Calculated properties

We ran RPBE on Mg interface diffusion at the Cu(111) ∥ Ti(0001) CSL interface (4:3 surface unit cells, twist angle 30°, in-plane strain in Ti of -0.6% and -0.6%) (remark: the same calculation in r2SCAN missed its lab check; an idealized interface; may depend on the cell's width) and found that its Mg interstitial/interstitialcy migration energy, [-101] direction is 1.10 eV and its Mg interstitial/interstitialcy migration energy, [1-21] direction is 1.10 eV.

We ran DFT-LDA on vacancy-compensated Zr-doped Al0.75Sc0.25N in the layered hexagonal phase, kept flat, with 6.25% Zr and 2.08% vacancies per cation site (Al32Sc12Zr3N48 SQS supercell, one configuration, coherent with wurtzite (0001) at +3% biaxial strain) (remark: not checked against measurements) and found that its a-axis lattice constant is 3.358 Å and its c-axis length is 4.305 Å.

We ran one-shot HSE06 on r²SCAN+rVV10 orbitals and geometries on a substrate-free Hf0.5Zr0.5O2 film 7 cation layers thick, cut parallel to the (112) plane of the tetragonal P42/nmc crystal (bare slab with cations ordered in alternating Hf and Zr planes, Miller indices for a 3.6 × 3.6 × 5.2 Å cell) (remark: not checked against measurements; it may have no barrier to the lower form; only metastable; the k-mesh can miss a band edge) and found that its electron affinity E_ea of the termination with the higher vacuum energy, using the bulk conduction band edge is 1.91 eV and its electron affinity measured from the bulk E_C to the lower of the two surface vacuum levels is 1.78 eV.

We ran HISS on the tin–tungsten complex (Sn_Ga–W_In) in InGaZnO4 in No. 10 (ordered-cation cell, In site, coordination number 6 (O), d_avg = 2.19 Å, M = 1 μB (q = +3), M = 2 μB (q = +2)) (remark: the same atoms are lower as another defect; the pair isn't bound at some charges; from an extrapolated curve; such barriers missed their lab check, and real ones can be far lower) and found that its classical barrier to electron trapping by the defect in charge state +3, from configuration-coordinate curves is 0.01 eV and its classical barrier for hole capture at charge state +2 (configuration-coordinate diagram) is 0.85 eV.

We ran LAK on r²SCAN geometries on cubic ZnS (F-43m) with Br on 1.56% of the S sites (4.0×10²⁰ cm⁻³) (periodic array of neutral dopants, at the undoped r2SCAN lattice, no spin-orbit coupling) (remark: not checked against measurements) and found that its height of the Fermi level above the conduction band bottom in the undoped crystal with the same free-electron density and a uniform neutralising background is 0.680 eV.

We ran r²SCAN on the sulfur–tin complex (S_O–Sn_Si) in low quartz (SiO2) (lowest-energy configuration for each charge state) (remark: the supercell may bias an open shell's anisotropy; not checked against measurements) and found that its formation energy shift per percent of tensile biaxial (001) strain, q = +1, at E_F = E_V is -98 meV/%, its rate of change of the formation energy with uniaxial-stress tensile strain along [100], q = +1, Fermi energy at the valence band edge, lowest value over orientations is -86 meV/% and its formation energy change per unit tensile strain under [100] uniaxial stress, highest value over orientations, q = +1, E_F at the valence band maximum is 22 meV/%.

When the intermediate in the aqueous oxidation of the Si-Si bond of SiHF2-SiH3 (a cluster model of silicon) by H2O2 with HCl (3 further explicit waters, etchant at 1 mol/L, its parts already together, multistep oxidation; at this point: adduct) is calculated with B3LYP-D4/C-PCM, the Si–Si_LG distance (LG: leaving group) is 2.362 Å, the length of the new Si-O bond is 1.865 Å and the entering group–reaction centre–leaving group bond angle is 87 °.

When the reaction 1/2 O2(g) → O(surface) on initially bare InP(110), after adsorbing 2.0 O per nm² (1.47 nm² cell) is calculated with HSE06//r²SCAN+rVV10 (remark: r2SCAN+rVV10 missed its lab check on metals; a rebuilt layer, which a real surface needn't reach), the ΔE_r averaged over coverage from 0 to this value is -2.65 eV and the incremental reaction energy, averaged from 0.7 per nm² up to this coverage is -3.21 eV.

We ran r²SCAN with semicore states on an O atom (bonded to 3 Ga at 1.86 to 1.88 Å) in amorphous Ga-Zn oxide (Ga:Zn = 5:1) (defect-free, quenched sample 3) (remark: such values missed their lab check; a learned potential made the glass) and found that its C_Q(¹⁷O) is 5.16 MHz.

When K dissolved in Ni3Si in No. 221 (rich limits from the elemental reference phases or the onset of spontaneous vacancy formation, neglecting secondary compound phases) is calculated with PBEsol on r²SCAN geometries (remark: the same calculation in r2SCAN missed its lab check; this route is in doubt), the Q (V_Ni mechanism, equilibrium, Ni-rich, from the most stable site) is 4.14 eV and the activation energy for Ni-vacancy-mediated diffusion at equilibrium under Si-rich conditions, referenced to the most stable site is 1.51 eV.

We ran PBEsol on HSE06 geometries on an N dangling bond (backed by three Ga) (charge -1; 0.9 Å into the GaN from the interface at the N face (000-1) of GaN; nearest its centre are N at 0.0 Å, Ga at 1.9 Å and Ga at 1.9 Å) in a stack of (0001) GaN capped with HfO2 (remark: atoms' shifts narrowly missed their lab check; one small model of the interface) and found that its defect-induced O 1s core-level binding energy shift (initial-state approximation, mean of 3 atoms at 3.1 Å from the defect centre) is -0.24 eV, its defect-induced initial-state N 1s binding-energy shift averaged over 2 atoms 3.2 Å from the defect center (lower-valued of 2 site types at that distance) is -0.32 eV, its defect-induced ΔE_B(N 1s) (initial state, averaged over 3 atoms 3.2 Å from the defect center, higher of 2 distinct values there) is -0.24 eV, its defect-induced initial-state Ga 2p CLS of a single atom at 3.2 Å from the centre of the defect is -0.27 eV and its defect-induced initial-state N 1s CLS of a single atom at 3.3 Å from the centre of the defect is -0.12 eV.

We ran r²SCAN on an added Re atom in a-Ti38B25N37 (seeded in the largest open-volume sites and relaxed, site-averaged) (remark: this method missed its lab check; a learned potential made the glass; other atoms move most in some hops; single hops understate the barrier to diffusion) and found that its smallest single-jump activation barrier is 2.08 eV and its solution energy at the easiest hop's saddle against bulk Re is 3.05 eV.

We ran rev-vdW-DF2 on SiH3SiH2SiH2 adsorbed on Si-terminated Mo3Si(110) precovered with 3.7 N(CH3)2 per nm² (1.35 nm² cell) (remark: this method missed its lab check on clean surfaces; the layer rearranges into a higher form than its reference, and a lower one may exist; the search may have missed a lower arrangement of the layer) and found that its formation energy (reference species: SiH4(g), H2(g)) is -1.53 eV.

We ran r²SCAN ΔSCF on a C atom (bonded to 5 Ti at 2.04 to 2.10 Å; 2.1 Å from the defect's centre; 1.9 Å into the electrode from the electrode's outer plane) at a Ti vacancy (in the electrode's outer plane) in a stack of amorphous HfO2 sandwiched between Ti3AlC(001) electrodes (remark: atoms' shifts narrowly missed their lab check; one small model of the interface; the stack's own moments are left out) and found that its C 1s binding energy shift with respect to the same atom without the defect is -0.34 eV.

When a Zn atom (with a share of the trapped electrons; neighbours O at 1.94, 1.97 and 2.01 Å; nearest metal In at 2.50 Å; 3.86 Å from the defect) at interstitial H (charge -1; as a hydroxyl; nearest metals Zn at 2.5 Å, Zn at 2.6 Å, Zn at 2.6 Å, Zn at 2.7 Å and In at 2.7 Å) in non-crystalline In-Zn oxide of metal composition In:Zn = 1:5 is calculated with LAK ΔSCF on r²SCAN geometries (remark: not checked against measurements; a learned potential made the glass; it may ionize in a larger cell; metals trap two of the electrons, and in HSE06 such forms are almost never as stable as charge +1; includes a lasting rearrangement of the glass; without the cell's charged background, about 0.2 eV higher per unit of positive charge), the XPS chemical shift ΔE_b of the Zn 2p level relative to its mean in the defect-free film is -0.21 eV.

When the reaction Si-N + HBr → Si-Br + H-N of one molecule with one Si-N bond in glassy Si4O5N2 (at one 1.75 Å bond picked for a low product, with the attacked Si bonded to 2 O and 2 N, and the leaving N to 3 Si at angles of 88° and 137° to the bond, in the product) is calculated with r²SCAN+rVV10 (remark: a learned potential made the glass), the partial charge of the attacked silicon from Bader analysis is 3.07 e, the leaving N Bader charge is -2.00 e, the net atomic charge of the molecule's Br from Bader analysis is -0.68 e and the Bader charge q(H) of the transferred atom is 0.46 e.

When a parallel-plate capacitor of wurtzite-type Al0.67Sc0.33N(0001) with both Mo(110) plates grounded (8 cation planes thick, ordered alloy with zigzag chains of the rarer cation, bcc Mo strained to fit the film, single domain, with Ti in place of the metal of the electrode's first plane at its top interface, polarized away from the top interface) is calculated with r²SCAN+rVV10 (remark: not checked against measurements), the out-of-plane electric field in the film (negative when opposite to the polarization) is 5.6 MV/cm.

When Cl occupying the oxygen site in a-Ga2O3 (O site, originally CN = 3 with r(O–Ga) = 1.86, 1.86, 1.89 Å) is calculated with HISS (remark: a learned potential made the glass; not checked against measurements; one site in one model; one of its charges may have a lower form; may include the glass's own relaxation; includes a lasting rearrangement of the glass), the E_c − ε(+1/-1) is 0.24 eV.

We ran HSE on oxygen vacancy with incorporated hydrogen near the interface between amorphous Al2O3 and the amorphous In3GaZn2O8 beneath it (5.2 Å deep in a-Al2O3, measured from interface 1) (remark: one site in one model; the defect moves or rebonds away from this site; a lower state of another sort isn't counted; a lower structure may be missing; the passivant doesn't stay bonded at the defect; includes a wider rearrangement of the stack; not checked against measurements) and found that its reaction energy of passivation with H2 as the atomic reservoir, E_F at midgap of amorphous In3GaZn2O8 (negative if exothermic) is -2.05 eV.

When a surface Zn atom (bonded to 3 O, and to O of the adsorbate; 1.3 Å below the adsorbate-free surface's top heavy atom) beside the adsorbed product of the step O-ZnEt* + OH → O-Zn(OH)* + Et (earlier: ZnEt2 binds at O-H and loses Et as C2H6) on hydroxylated wurtzite ZnO(0001), with 5.6 bridging OH per nm² (coverage 0.92 per nm²) is calculated with r²SCAN ΔSCF on r²SCAN+rVV10 geometries (remark: its lab check passed, but had no case like this; the slab has an unscreened polarization field; the slab's own field lowers the top's lines by roughly 0.2 eV against the substrate's; its calibration, in a metal, may not carry over; the product may have lower forms), the Zn 2p3/2 binding energy (referenced to the vacuum level of the adsorbate-free surface, calibrated to one measured line) is 1024.45 eV.

We ran PBEsol on HSE06 geometries on the calcium–silicon complex (Ca_Y–Si_Y) in cubic Y2O3 (charge -1, spin 1/2, on the Y site with 6 O at a mean 2.28 Å and the Y site with 6 O at a mean 2.28 Å, about C1 symmetry, nucleus: Ca with 6 O at 2.27 to 2.71 Å, part of the defect, 6.62 Å from the atom with the most spin) (remark: this charge is never the stable one) and found that its ⁴³Ca quadrupolar coupling constant C_Q is 3.80 MHz and its Voronoi spin population of the atom is 0.001 electrons.

We ran ωB97X-D3(BJ) on the transition state of the gas-phase ligand exchange SnH2Cl2 + BH3 → SnH3Cl + BH2Cl (singlet path) and found that its imag. freq. (abs. value) is 119 1/cm, its bond length d_Sn–B of the additional bond between the two reacting species is 2.73 Å, its MBO(Sn–B) for the additional bond between reactants 1 and 2 is 0.16 and its Hirshfeld charge of the first reactant fragment is 0.21 e.

We ran HSE on nitrogen substituting for oxygen near the interface of amorphous HfO2 on amorphous InGaZn4O7 (within a-HfO2, 0.7 Å beyond interface 2, first shell of 3 Hf) (remark: one site in one model; a metastable level; includes a wider rearrangement of the stack; not converged with the cell's size; this method missed its lab check) and found that its E_t − E_v (+2/+1), a-InGaZn4O7 is 2.03 eV, its (+2/+1) charge transition level below the CBM of amorphous InGaZn4O7 is 0.45 eV, its E_t − E_v (+2/+1), a-HfO2 is 2.03 eV and its (+2/+1) charge transition level below the CBM of amorphous HfO2 is 3.53 eV.

We ran r²SCAN on an O atom (of a hydroxyl; neighbours Ga at 2.03 Å (which has 5 O), Ga at 2.06 Å (5 O), In at 2.49 Å (5 O); H at 0.983 Å; 0.98 Å from the defect) at interstitial H (charge -1; as a hydroxyl; nearest metals Ga at 2.4 Å, Ga at 2.5 Å, Ga at 2.6 Å, Ga at 3.0 Å and In at 3.1 Å) in non-crystalline In–Ga–Zn oxide with [In]:[Ga]:[Zn] = 1:4:1 (remark: not checked against measurements; a learned potential made the glass; metals trap two of the electrons, and in HSE06 such forms are almost never as stable as charge +1; without the cell's charged background, about 0.2 eV higher per unit of positive charge; with the core hole its sign may differ) and found that its initial-state contribution to the O 1s binding energy shift from the average over O atoms in the defect-free film is 0.85 eV and its initial-state ΔBE(O 1s) vs. the same atom without the defect is 1.11 eV.

When a Si atom (in Cl4Si2; bonded to Cl and Si, and to 2 O of the surface) of reacted Si2Cl6 (split into Cl4Si2 (on O) and 2 × Cl (on Hf)) on hydroxylated m-HfO2(-111) surface with terminal OH, bridging OH and H2O coverages of 2.3, 2.3 and 2.3 nm⁻² (adsorbed at an areal density of 0.76/nm²) is calculated with r²SCAN ΔSCF on r²SCAN+rVV10 geometries (remark: not checked against measurements; other products may be lower), the Si 2p3/2 core-level shift (CLS) from the line of Si with bonds to 3 Cl and to Si in gas-phase Si2Cl6 is -2.00 eV, the initial-state contribution to the Si 2p3/2 core-level shift relative to Si bonded to 3 Cl and Si in gas-phase Si2Cl6 is -0.96 eV and the core-hole screening contribution to the Si 2p3/2 binding energy shift with respect to Si bound to 3 Cl and another Si in gaseous Si2Cl6 is -1.04 eV.

We ran rev-vdW-DF2//r²SCAN+rVV10 on the removal of one surface atom as ZrF4(g) on fluorinated m-ZrO2(001) [7.5 bridging F nm⁻², 1.9 O nm⁻² → 2 F each] (1.07 nm² slab cell) (remark: not checked against measurements; a rebuilt layer, which a real surface needn't reach; an upper bound) and found that its energy required for removal at the least strongly held site found, any ligands being taken from the surface is 3.80 eV.

We ran collision-limit rate theory on CCSD(T)//ωB97X-D3(BJ) on the protonolysis reaction MoH(O)2I(g) + H2(g) → MoH2(O)2(g) + HI(g) (remark: the same calculation in ωB97M-V missed its lab check on rates; no saddle was found, and the real rate may be far lower) and found that its upper bound on log10 k_HPL at 100 °C (k in cm³/molecule/s) is -29.0, its upper bound on log10 k_HPL at 200 °C (k in cm³/molecule/s) is -24.7, its upper bound on log10 k_HPL at 300 °C (k in cm³/molecule/s) is -21.9 and its upper bound on log10 k_HPL at 400 °C (k in cm³/molecule/s) is -20.0.

When a molybdenum interstitial defect (Mo_i) in Bi3SbTe6 in No. 166 (ordered alloy, at the chemical-potential limit that minimizes the defect formation energy, μ_Mo = -0.48 eV referenced to the element) is calculated with r²SCAN+rVV10 with HSE06 band edges (remark: a lower state may be missing; the defect may not keep this charge in a larger cell; not checked against measurements), the defect formation energy at the valence band maximum (q = +5) is 2.06 eV, the defect formation energy at the valence band maximum (q = +4) is 1.53 eV, the defect formation energy at the valence band maximum (q = -1) is 3.66 eV, the defect formation energy at the valence band maximum (q = -2) is 4.63 eV and the defect formation energy at the valence band maximum (q = -3) is 5.41 eV.

We ran rev-vdW-DF2 on cyclo[CCHCHCHCH] adsorbed on Si-terminated MnP-type RhSi(011) (axes b < a < c) precovered with 12.6 Si per nm² (slab cell with a surface area of 1.58 nm²) (remark: the surface itself rearranges; the search may have missed a lower arrangement of the layer) and found that its q_Bader(ads) is -1.26 e, its ΔWF on adsorption is -0.16 eV and its harmonic ν_max of the adsorbate is 3133 1/cm.

When Cd migration by the interstitial mechanism in RuSi in Pm-3m is calculated with PBEsol on r²SCAN geometries (remark: not checked against measurements; sensitive to the numerical settings), the migration barrier in all three dimensions is 2.69 eV and the formation energy of the highest transition state for Cd migration, referenced to bulk Cd is 10.78 eV.

When the reaction Si2H6(g) → Si2H5* + H* (dissociative adsorption; Si2H5 goes to the P atom and H to the Ge atom) at the two atoms of one dimer (bare Ge and bare P) on bare Ge(001)-2×1 surface (in-plane supercell area 2.56 nm²) is calculated with rev-vdW-DF2//r²SCAN+rVV10 (remark: not checked against measurements), the pre-reaction adsorption energy, negative when bound is -0.43 eV and the ΔE_rxn from the separated reactants to the product is -1.28 eV.

We ran r²SCAN+rVV10 on rescaled r²SCAN geometries on boron trapped by the silicon vacancy in ZrSi2 in No. 63 (lowest of the inequivalent Si sites, B coordinated by 2 Si, vacancy formation included, B from B2H6 releasing H2, removed Si referenced to the pure element) (remark: not checked against measurements) and found that its solution energy E_sol excluding zero-point energy is 0.32 eV and its solution energy including r2SCAN zero-point energy is -0.04 eV.